ordered Ta0.125Nb0.875As0.375P0.625 (space group C2, #5), neutral P-site vacancy (VP) (site 3 of 3), 32-atom supercell, elemental reference states; GGA-PBEsol; formation enthalpy 4.78 eV
Zn7Al (space group Fm-3m), neutral Zn vacancy (next to 12 Zn), 32-atom cell, Al-rich; HSE06 hybrid DFT (remark: doubtful: it includes the strain energy of another functional's geometry); formation enthalpy 0.30 eV
ScPdAg (space group Cmcm, #63), neutral Ag-site vacancy (VAg), 36-atom supercell, elemental reference states; r2SCAN meta-GGA; formation enthalpy 0.86 eV
Co7Cu (space group Fm-3m, #225), neutral Cu-site vacancy (VCu), supercell of 32 atoms, under copper-rich conditions; r2SCAN meta-GGA; formation enthalpy 1.23 eV